Q: What does GGA-PBEsol give for Cs2PbCl4Br2 (I4/mmm)?
A: The V/N is 33.0 Å3/atom.